Simulation summary

Within PBEsol, RuInSe4 [P21/c] is found to have a density of states within about 0.4 eV of the Fermi level of 0.417 states/eV per atom.
Within r²SCAN, KReBr$_{6}$ [R-3] is found to have an energy of formation of -0.90 eV per atom.
Within HSE06, Sr$_{2}$Au$_{3}$Ag$_{4}$ [Fmmm] is found to have a volume of 22.2 Å³ per atom.
Within PET-OMAD-S (machine-learned potential), ordered Cd$_{0.5}$Hg$_{0.5}$Se [R-3m] is found to have an energy relative to the P4/mmm order of 13.36 meV/atom.
NiAgPd$_{2}$In$_{2}$ [P3m1] was studied in optB86b-vdW, where its calculated band gap equals 0.00 eV.
NiRuCu6 [P4/mmm] was studied in r²SCAN, where its volume equals 11.7 Å³ per atom.
Ga$_{6}$AsSb$_{5}$ [C222] was studied in HSE06, where its calculated smallest direct gap equals 0.715 eV.
Ba$_{2}$AgAl$_{2}$O$_{6}$ [C2/m] was studied in PBEsol, where its energy of formation equals -2.43 eV per atom.
Within HSE06+D3, Ca$_{2}$PbCl$_{6}$ [P-31m] (+1.5% biaxial strain parallel to (0001), zero out-of-plane strain) is found to have a calculated smallest direct gap of 5.083 eV, an energy relative to the unstrained cell of 1.916 meV/atom and a mean in-plane stress, positive in tension of 0.837 GPa.
PtNi4Al5 [P4/m] (-2% biaxial strain in the (001) plane) was studied in rMS-RPBEl, where its density of states within about 0.2 eV of the Fermi level equals 0.400 states/eV per atom.
Within SevenNet-l3i5 (machine-learned potential), ordered Pt$_{5}$Al$_{0.5}$Ga$_{0.5}$As [I4/mmm] is found to have an elastic constant C44 of 54.83 GPa, a Poisson's ratio (Hill average) of 0.392, a longitudinal speed of sound in a polycrystal of 4.012 km/s, a transverse speed of sound in a polycrystal of 1.693 km/s and an elastic Debye temperature of 225.6 K.
Within r²SCAN, Zn$_{7}$S$_{2}$Se$_{2}$Te$_{3}$ [R3m] is found to have a mean electron mass of 0.15 electron masses.